Simulation summary

Task: estimate the r2SCAN+rVV10 result for Cu2CdSiSSe3 [Cm] (-0.8% uniaxial strain along [100]).
Answer: strain energy 0.316 meV/atom and uniaxial stress (+ tensile, − compressive) -0.594 GPa

Task: estimate the r²SCAN result for CdHgZn2S4 [R3m, no. 160] (-4.5% uniaxial strain along [11-20]).
Answer: strain energy 9.401 meV/atom and uniaxial stress (+ tensile, − compressive) -3.016 GPa